With PBEsol, we obtain for Si: silicon with 1 B added and 4 Si removed, in charge state −2, structure 2a864a an energy difference ΔE with respect to the starting configuration of -0.55 eV.